Within PBEsol+DMFT, ErFeC2 (Amm2) is found to have a maximum long-time d-shell magnetic moment in the paramagnetic phase of 0.472 μ_B, a highest instantaneous on-site magnetic moment of the d electrons of 1.790 μ_B and a quasiparticle mass enhancement 1/Z of 1.466.

rhombohedral Au4AgPt2Ru (R-3m) was studied in PBEsol+DMFT, where its maximum long-time d-shell magnetic moment in the paramagnetic phase equals 1.223 μ_B, its highest instantaneous on-site magnetic moment of the d electrons equals 1.905 μ_B and its quasiparticle mass enhancement 1/Z equals 1.877.

Within PBEsol+DMFT, orthorhombic Ni3GeSe4 (Pmm2) is found to have a maximum long-time d-shell magnetic moment in the paramagnetic phase of 0.285 μ_B, a highest instantaneous on-site magnetic moment of the d electrons of 1.067 μ_B and a quasiparticle mass enhancement 1/Z of 1.789.

Within PBEsol+DMFT, orthorhombic Al3Fe2Mn (Cmmm) (P = 2 GPa) is found to have a maximum long-time d-shell magnetic moment in the paramagnetic phase of 2.406 μ_B and a highest instantaneous on-site magnetic moment of the d electrons of 2.798 μ_B.

tetragonal Ni6FeHf (P4/mmm) was studied in PBEsol+DMFT, where its maximum long-time d-shell magnetic moment in the paramagnetic phase equals 2.672 μ_B and its highest instantaneous on-site magnetic moment of the d electrons equals 2.849 μ_B.

orthorhombic CuCaO2 (Cmmm) (-3% isotropic strain within the (010) plane) was studied in PBEsol+DMFT, where its maximum long-time d-shell magnetic moment in the paramagnetic phase equals 0.768 μ_B and its highest instantaneous on-site magnetic moment of the d electrons equals 0.911 μ_B.

Within PBEsol+DMFT, orthorhombic CrZr4CN4 (Imm2) is found to have a maximum long-time d-shell magnetic moment in the paramagnetic phase of 2.195 μ_B and a highest instantaneous on-site magnetic moment of the d electrons of 2.739 μ_B.

tetragonal Ni12Pt3Fe (P4/mmm) was studied in PBEsol+DMFT, where its maximum long-time d-shell magnetic moment in the paramagnetic phase equals 2.545 μ_B and its highest instantaneous on-site magnetic moment of the d electrons equals 2.759 μ_B.

TiCrP (P-62m) (+0.8% biaxial strain in the (0001) plane) was studied in PBEsol+DMFT, where its maximum long-time d-shell magnetic moment in the paramagnetic phase equals 0.265 μ_B, its highest instantaneous on-site magnetic moment of the d electrons equals 1.926 μ_B and its quasiparticle mass enhancement 1/Z equals 1.281.

Within PBEsol+DMFT, monoclinic Co6FeHf2 (C2/m) (+1% isotropic strain within the (010) plane) is found to have a maximum long-time d-shell magnetic moment in the paramagnetic phase of 1.166 μ_B, a highest instantaneous on-site magnetic moment of the d electrons of 2.038 μ_B and a quasiparticle mass enhancement 1/Z of 1.954.

Within PBEsol+DMFT, trigonal NiPdCoFe3 (P3m1) is found to have a maximum long-time d-shell magnetic moment in the paramagnetic phase of 2.378 μ_B and a highest instantaneous on-site magnetic moment of the d electrons of 2.652 μ_B.

orthorhombic NiMnLi4Ge2S8 (Amm2) was studied in PBEsol+DMFT, where its maximum long-time d-shell magnetic moment in the paramagnetic phase equals 4.505 μ_B and its highest instantaneous on-site magnetic moment of the d electrons equals 4.550 μ_B.

rhombohedral PtCoSr3O6 (R-3c) was studied in PBEsol+DMFT, where its maximum long-time d-shell magnetic moment in the paramagnetic phase equals 2.891 μ_B and its highest instantaneous on-site magnetic moment of the d electrons equals 2.913 μ_B.

Ca2VO4 (I4/mmm) was studied in PBEsol+DMFT, where its maximum long-time d-shell magnetic moment in the paramagnetic phase equals 0.615 μ_B, its highest instantaneous on-site magnetic moment of the d electrons equals 1.571 μ_B and its quasiparticle mass enhancement 1/Z equals 1.993.

Pd3Au2In2 (C2/m) was studied in PBEsol+DMFT, where its maximum long-time d-shell magnetic moment in the paramagnetic phase equals 0.000 μ_B, its highest instantaneous on-site magnetic moment of the d electrons equals 0.643 μ_B and its quasiparticle mass enhancement 1/Z equals 1.008.

Within PBEsol+DMFT, L12-ordered PtFe3 (+0.5% isotropic strain within the (111) plane) is found to have a maximum long-time d-shell magnetic moment in the paramagnetic phase of 2.221 μ_B and a highest instantaneous on-site magnetic moment of the d electrons of 2.614 μ_B.

orthorhombic Al6CoMo4Fe (Amm2) was studied in PBEsol+DMFT, where its maximum long-time d-shell magnetic moment in the paramagnetic phase equals 0.607 μ_B, its highest instantaneous on-site magnetic moment of the d electrons equals 1.839 μ_B and its quasiparticle mass enhancement 1/Z equals 1.328.

monoclinic molybdenum tetrachloride (C2/m) was studied in PBEsol+DMFT, where its maximum long-time d-shell magnetic moment in the paramagnetic phase equals 0.655 μ_B, its highest instantaneous on-site magnetic moment of the d electrons equals 1.775 μ_B and its quasiparticle mass enhancement 1/Z equals 1.494.

Within PBEsol+DMFT, monoclinic NiPd2Si4 (C2/m) (+1.6% strain along [100], no Poisson relaxation) is found to have a maximum long-time d-shell magnetic moment in the paramagnetic phase of 0.004 μ_B, a highest instantaneous on-site magnetic moment of the d electrons of 0.974 μ_B and a quasiparticle mass enhancement 1/Z of 1.041.

ZrNb2WC4 (C2/m) was studied in PBEsol+DMFT, where its maximum long-time d-shell magnetic moment in the paramagnetic phase equals 0.063 μ_B, its highest instantaneous on-site magnetic moment of the d electrons equals 1.655 μ_B and its quasiparticle mass enhancement 1/Z equals 1.030.

Within PBEsol+DMFT, cubic MoSrS3 (Pm-3m) is found to have a maximum long-time d-shell magnetic moment in the paramagnetic phase of 0.385 μ_B, a highest instantaneous on-site magnetic moment of the d electrons of 1.858 μ_B and a quasiparticle mass enhancement 1/Z of 1.292.

Y3Ni3Zn2N2 (R-3m) was studied in PBEsol+DMFT, where its maximum long-time d-shell magnetic moment in the paramagnetic phase equals 0.066 μ_B, its highest instantaneous on-site magnetic moment of the d electrons equals 1.010 μ_B and its quasiparticle mass enhancement 1/Z equals 1.195.

rhombohedral AuCo3Ca2 (R-3m) was studied in PBEsol+DMFT, where its maximum long-time d-shell magnetic moment in the paramagnetic phase equals 0.768 μ_B, its highest instantaneous on-site magnetic moment of the d electrons equals 1.528 μ_B and its quasiparticle mass enhancement 1/Z equals 2.630.

tetragonal Al2MnV (P4/mmm) (+1.5% isotropic strain within the (001) plane) was studied in PBEsol+DMFT, where its maximum long-time d-shell magnetic moment in the paramagnetic phase equals 2.237 μ_B and its highest instantaneous on-site magnetic moment of the d electrons equals 2.736 μ_B.